Simulation summary

wurtzite gallium mononitride [P63mc], Fe–H defect pair (Fe_Ga–H_i), charge +1, spin 5/2, about C3v symmetry, nucleus: Ga with 4 N at 1.93 to 2.08 Å, 4.29 Å from the atom with the most spin | PBEsol on HSE06 geometries | quadrupole coupling eQVzz/h of ⁶⁹Ga: 29.7 MHz | net spin on the atom (in its Voronoi cell): 0.025 electrons